CuBaSF (P4/nmm), on the lattice of BaCuSeF by PBEsol → average distance from each atom to its closest neighbor 2.536 Å, average of the 4 shortest interatomic distances from the S site 2.437 Å